Simulation summary

DFT (r2SCAN) predicts that ScYO$_{4}$ [Cm] has a median ħω of optical transitions of 8.899 eV.
hybrid DFT (HSE06) predicts that the CrMgF$_{6}$(11$\bar{2}$0) surface [P312] (t$_{film}$ = 12.0 Å) (remark: doubtful: this k-mesh is coarse for a metal) has an E$_{vac}$ − E$_{VBM}$ of 9.45 eV.
hybrid DFT (HSE06) gives Bi at the Cd position (BiCd) in chalcopyrite cadmium tin arsenide (1 in every 8 substituted) a theoretical energy separation between the highest filled and lowest empty states of 0.000 eV.
MS-PBEl predicts that the BiPdCa(110) surface [F$\bar{4}$3m] (t$_{film}$ = 11.8 Å) has a density of electronic states g(E) within roughly 0.2 eV on either side of the Fermi level of 0.583 states/eV per atom.
DFT (PBEsol) gives BiInRh [F$\bar{4}$3m] a density of electronic states g(E) within roughly 0.4 eV on either side of the Fermi level of 0.444 states/eV per atom.
DFT-LDA gives the Bi$_{2}$AgS$_{3}$Cl(010) surface [P2$_{1}$/m] (t$_{film}$ = 4.0 Å) a theoretical band gap E$_{g}$ of 1.45 eV.
DFT (PBEsol) gives a neutral missing Cu atom (site 2 of 3) in tetragonal Cu₆NbWTe₈ [#115] (32-atom cell) a density of electronic states g(E) within roughly 0.4 eV on either side of the Fermi level of 0.465 states/eV per atom.
HISS predicts that Sn$_{5}$CdSe$_{6}$ [C2/m] has a theoretical band gap E$_{g}$ of 0.46 eV.
hybrid DFT (HSE06) predicts that the (11-20) surface of Ga3Al2N2As3 [R3m] (3.7 Å film) has an E$_{vac}$ − E$_{VBM}$ of 5.99 eV.
hybrid DFT (HSE06) predicts that As at the Ge position (AsGe) (next to 2 Ge and 8 Ti) in TaTi$_{4}$Ge$_{3}$ [C2/c] (1 in every 12 substituted) has a density of electronic states g(E) within roughly 0.4 eV on either side of the Fermi level of 0.487 states/eV per atom.
MACE-MPA-0+D3(BJ) (machine-learned potential) gives Br at the O position (BrO) (site 3 of 4) in Ta$_{2}$Zn$_{3}$O$_{8}$ [C2/c] (1 in every 16 substituted) a ΔE$_{sub}$ of 3.49 eV.
DFT (r2SCAN) gives Fe$_{4}$As$_{4}$TeSe$_{3}$ [P1] a ΔE$_{mix}$ vs. P21/c FeAsTe and P21/c FeAsSe of 17.51 meV atom⁻¹.
mBEEF gives a neutral La vacancy (VLa) (next to 2 P, 1 Sb and 3 Te) in La$_{8}$SbP$_{3}$Te$_{4}$ [R$\bar{3}$m] (32-atom supercell) a density of electronic states g(E) within roughly 0.4 eV on either side of the Fermi level of 0.389 states/eV per atom.
PET-OMat-S (machine-learned potential) predicts that the In$_{2}$Pt$_{4}$YCa(11$\bar{2}$0) surface [P$\bar{6}$m2] (t$_{film}$ = 6.8 Å) has a surface energy σ of 0.98 J m-2.
DFT (r2SCAN) predicts that AgCu$_{3}$Pd$_{6}$Sr$_{2}$ [P$\bar{6}$m2] has a formation energy of -0.38 eV atom⁻¹.
AM05 predicts that Zn$_{2}$Mg$_{2}$S$_{3}$Se [P4/mmm] has a B$_{0}$ of 79 GPa.